We ran GGA-PBEsol on Mg2AgAu (Fm-3m) and found that its volume is 17.4 Å³ per atom.
We ran r²SCAN on a (010)-cut slab of NiCu2 (approx. thickness 11 Å, Al instead of the outermost Cu) and found that its density of states within about 0.2 eV of the Fermi level is 0.509 states/eV per atom.
We ran GGA-PBE on the (11-20) facet of AuFeSe2 (R3m) (d_slab = 4.1 Å) and found that its net magnetic moment is 1.00 μB per atom.
We ran PBE+D3(BJ) on Zn on the B site (site 3 of 3) in AlBN₂ (Cm) (11.1% Zn-doped) and found that its lattice constant a is 9.418 Å, its lattice constant b is 2.858 Å, its lattice constant c is 8.210 Å, its mean distance from the doped site to its 4 nearest neighbours is 1.956 Å and its change in volume per atom is 3.632 %.
We ran PET-OMAD-S (machine-learned potential) on the (11-20) facet of InScN2 (P3m1) (d_slab = 5.3 Å) and found that its surface energy is 1.55 J/m².
When the (110) surface of Ga4GeS8 (C2/m) (3.5 Å film) is calculated with r²SCAN (remark: doubtful: it includes the strain energy of another functional's geometry), the surface energy is 0.25 J/m².
We ran r²SCAN on the (110) facet of Sc4AlN5 (I4/mmm) (d_slab = 8.8 Å) and found that its ionization potential is 3.67 eV.
We ran GGA-PBEsol on phosphorus at the oxygen position (PO) (next to 3 Cu and 1 Zn) in CuZnO2 (P3m1) (1 in every 18 substituted) and found that its substitution energy is 1.90 eV.
When NaLiNb2O6 (R3) is calculated with GW (G0W0@PBE), the calculated band gap is 4.64 eV.
We ran GGA-PBEsol on a neutral arsenic-site vacancy (VAs) (site 2 of 4) in GaAl5As6 (Pmm2) (24-atom supercell) and found that its mean outward shift of the defect site's first shell of neighbours is -0.253 Å and its largest shift of a host atom is 0.516 Å.
We ran HSE06@PBE on a 2D sheet of WMoS2Te2 (Cm) (1-layer slab) and found that its ionization potential is 5.16 eV.
When a neutral P vacancy (site 3 of 3) in TaNb3AsP3 (Cm) (24-atom cell, from the pure elements) is calculated with GGA-PBE, the formation energy is 4.30 eV.
When the (11-20) surface of Ge5Si (P3m1) (6.0 Å film, hydrogen-capped) is calculated with HSE, the ionization potential is 5.10 eV.
We ran GGA-PBE on a neutral Mn vacancy in rhodochrosite (MnCO3) (R-3c) (40-atom cell) and found that its calculated widest gap near the Fermi level is 1.216 eV and its calculated gap between filled and empty levels is 0.000 eV.
When the (100) facet of Sc3AlN4 (I4/mmm) (d_slab = 6.6 Å) is calculated with GGA-PBEsol, the electron affinity is 3.15 eV.
We ran AM05 on In3Al2GaN6 (P31m) and found that its mean electron effective mass is 0.13 electron masses.
When Sr3CaAs2H2 (Fmmm) is calculated with MACE-MPA-0 (machine-learned potential), the formation energy is -0.86 eV per atom.
We ran GGA-PBEsol on the (10-10) surface of ScAuGe (P63mc) (7.5 Å film) and found that its surface energy is 1.65 J/m².
We ran r²SCAN on Mg6SbAs3 (R-3m) and found that its volume is 24.6 Å³ per atom.
We ran PBE+D3(BJ) on lead at the aluminum position (PbAl) (site 3 of 3) in GaAl3As4 (P2/m) (1 in every 12 substituted) (remark: doubtful: it includes the strain energy of another functional's geometry) and found that its substitution energy is 1.44 eV.
When the (010) facet of calcium carbide-II (C2/c) (d_slab = 6.1 Å) is calculated with r²SCAN, the electron affinity is 2.93 eV.
We ran GGA-PBEsol on Ga3AsP2 (Cmc21) and found that its density is 4.582 g/cm³, its mean distance to the nearest neighbour is 2.367 Å, its lattice constant a is 3.886 Å, its lattice constant b is 20.17 Å, its lattice constant c is 6.400 Å and its mean distance from P to its 4 nearest neighbours is 2.362 Å.
When the (010) surface of TaWMoP3 (Amm2) (8.1 Å film) is calculated with r²SCAN, the work function is 4.47 eV.
We ran GGA-PBEsol on Mg2ZnSi2GeP6 (Cm) and found that its volume is 20.8 Å³ per atom.